First-principles data

According to r2SCAN+rVV10, a surface N atom (bonded to 3 Ga, and to O of the adsorbate; 0.2 Å below the adsorbate-free surface's top heavy atom) beside adsorbed atomic O on pristine GaN(10-10) (coverage 1.01 per nm²) has a shortest bond length N-Ga of 1.89 Å, a longest bond length N-Ga of 1.96 Å and a bond length N-O (to the adsorbate) of 1.52 Å.